Simulation summary

We ran HSEsol+SOC on the (11-20) facet of ScLuY2O6 (P-6m2, #187) (5.4 Å film) and found that its computed smallest direct gap is 3.843 eV.